We ran r2SCAN on Fe<sub>7</sub>Sn [Im-3m, cubic] and found that its maximum on-site magnetic moment is 2.85 μB, its μ_0M_s is 2.08 T, its spin polarization ratio at the Fermi energy (absolute value) is 21 % and its FM stabilisation energy against the most favourable competing order is 171 meV per magnetic atom.
When O<sub>4</sub>RuTi [I4<sub>1</sub>/a, tetragonal] (transition: Néel) is calculated with r²SCAN+U fit to orders, Monte Carlo, the Néel temperature T<sub>N</sub> from a fit to the energies of magnetic orderings is 273 K.
We ran r²SCAN+U on ferric oxide [P-31c, trigonal] and found that its μ_0M_s is 0.00 T and its FM stabilisation energy against the most favourable competing order is -261 meV per magnetic atom. As measured, Fe2O3 (spinel, Fd-3m) has a saturation magnetisation of 0.524 T (cation-deficient spinel, varies with heat treatment and atmosphere).
We ran r2SCAN on NaAgAs2S4 [P1] and found that its computed minimum vertical gap between the valence and conduction bands is 1.34 eV.
We ran r²SCAN+rVV10 on CsPb2Br5 [P4/mbm] and found that its heat of formation is -1.33 eV per atom.
We ran r2SCAN on Heusler Pd2MnGe [Fm-3m] and found that its maximum on-site magnetic moment is 4.11 μB, its μ_0M_s is 0.85 T, its spin polarization ratio at the Fermi energy (absolute value) is 6 % and its FM stabilisation energy against the most favourable competing order is 19 meV per magnetic atom. Experiment gives it a saturation moment per atom of 0.8 μB (L2_1, additional phase present).
We ran PBE on Nb3Co2Ni4Ga3 [P-3m1] and found that its rigidity modulus is 36 GPa and its Young's modulus E is 102 GPa.
We ran r2SCAN on BiGdPd<sub>6</sub> [P4/mmm, tetragonal] and found that its volume per atom is 17.3 A^3/atom.